Simulation summary

We ran PBEsol on ScYSb [#129] and found that its elastic stiffness c33 is 158.3 GPa, its elastic stiffness c44 is 40.37 GPa, its Poisson's ratio from the Hill-averaged bulk and shear moduli is 0.255, its isotropic aggregate VP is 4.877 km/s, its polycrystalline transverse sound velocity is 2.798 km/s and its Debye temperature from elastic constants is 317.5 K. When Ga₂Mo₃TiC₂ [#156] is calculated with PBEsol, the elastic stiffness c33 is 311.6 GPa, the elastic stiffness c44 is 144.2 GPa, the Poisson's ratio from the Hill-averaged bulk and shear moduli is 0.254, the isotropic aggregate VP is 6.631 km/s, the polycrystalline transverse sound velocity is 3.808 km/s and the Debye temperature from elastic constants is 535.5 K.